Formula  Space group  Case  Functional  Remark  Result  experimental value
trigonal carborundum  P3m1  +2% uniaxial strain along [1-100], other dimensions held  B1WC  -  calculated min. direct gap 3.821 eV; median energy of optical transitions 8.514 eV  unstrained SiC (3C, F-43m): smallest direct gap 6.0 eV (298 K)
monoclinic TiTaSi4  P2/c  -0.75% biaxial strain in the (100) plane  r²SCAN  -  volume per atom 14.0 Å³ per atom  -
tetragonal Al2MoTi3  P4/mmm  -  revTPSS  -  volume per atom 15.8 Å³ per atom  -
trigonal SnSiO4  P312  P312 order with 88% unlike pairs  r²SCAN  -  volume per atom 19.3 Å³ per atom  -
tetragonal FeZrC2  P4/nmm  -  PET-OMat-S (machine-learned potential)  -  C44 73.10 GPa; Poisson's ratio (Hill) 0.298; polycrystalline longitudinal elastic wave velocity vl 7.440 km/s; aggregate shear-wave velocity VS 3.993 km/s; Debye temperature from elastic wave velocities 612.1 K  -
monoclinic SnAgFrCl2F4  C2  +0.8% biaxial strain in the (001) plane  r²SCAN  doubtful  direction-averaged hole mass mh (harmonic mean) 6.429 mₑ  -
orthorhombic Ga2AgAu  Cmcm  -  HSE06  -  ΔHf -0.10 eV/atom  -
trigonal NiFe2Mn3  P3m1  -  r²SCAN  -  bulk modulus K 102 GPa  -
rhombohedral LiBrF6  R-3m  -  HSE06  -  calculated band gap 5.06 eV  -
trigonal InZnKCl6  P312  -  optPBE-vdW  without LO-TO splitting  highest optical phonon frequency at Γ 262 cm⁻¹  -
TiSi3O8  Cmmm  -  HSE06  -  calculated band gap 3.62 eV  -
trigonal Ni2CoHf3Si3  P3m1  -  MACE-MPA-0 (machine-learned potential)  -  lowest zone-center optical phonon frequency (negative if imaginary) 56.09 cm⁻¹  -
InGa4AlSb6  Pmm2  -  HSE06  -  calculated min. direct gap 0.851 eV; median energy of optical transitions 3.979 eV  -
orthorhombic CoSiPt4  Cmmm  -  TM  -  calculated band gap 0.00 eV  -
hexagonal Ni2BaGe  P6_3/mmc  -  SevenNet-l3i5 (machine-learned potential)  -  volume per atom 21.2 Å³ per atom  -
orthorhombic Zr2BN  Cmcm  -  PET-OMat-S (machine-learned potential)  -  volume per atom 12.9 Å³ per atom  -